Computed values

low-density amorphous structure of InGaZnO4 at 5.53 grams per cubic centimetre, Ga atom (neighbours O at 1.86, 1.87, 1.90, 1.95 and 2.17 Å; nearest metal In at 3.04 Å; 2.59 Å from the defect) at interstitial H (charge +1; as a hydroxyl; nearest metals Ga at 2.4 Å, Ga at 2.6 Å, Zn at 2.6 Å, Zn at 2.9 Å and Ga at 3.0 Å); r2SCAN ΔSCF (remark: not checked against measurements; a learned potential made the glass; without the cell's charged background, about 0.2 eV higher per unit of positive charge); Ga 2p core-level binding energy shift relative to the Ga average in the defect-free film 0.22 eV